crystal; space group; method; formation energy [eV per atom]
tetragonal Na2FrPS4; I-42m; r²SCAN+rVV10; -1.07
Ti2NiCu; P4/mmm; DFT-r2SCAN; -0.20
monoclinic NpScBr6; C2/m; r²SCAN+rVV10; -1.87
La2CuFeO6; P21/c; r²SCAN+U; -2.60